DFT results

| Formula | Case | Method | Remark | in-plane polarization P_2D [pC/m] | out-of-plane electrostatic potential difference Δφ, vacuum above minus below [V] | Effective charge per metal atom averaged over the polar displacement [e] |
|---|---|---|---|---|---|---|
| an SnS-type monolayer of SiGeTe2 (Si and Te above, Ge and Te below) | relaxed from a polar start | HSE06 on r²SCAN+rVV10 geometries | not checked against measurements; another form is lower than the polar one | 416 | -0.216 | 6.6 |